| Compound | Symmetry | Case | Method | Result |
|---|---|---|---|---|
| Cs<sub>4</sub>Cu<sub>2</sub>PBi | Amm2, #38 | - | DD-RSH-CAM | calculated lowest direct bandgap 1.757 eV; median ħω of optical transitions 4.041 eV |
| Ag5Pd5Sn2 | Pmmm | Pmmm order with 67% unlike pairs | PBEsol | heat of formation -0.2 eV/atom |